DFT results

crystal  system  theory  d_min(Ag-Cu) at the Ag solute [Å]  Bader charge on the Ag solute atom [e]  Voronoi atomic volume of segregated Ag [Å³]
Cu (fcc) sigma-3 (112)[1-10] symmetric tilt grain boundary containing Ag  most stable site, one solute atom per 0.63 nm²  r2SCAN  2.54  -0.11  13.4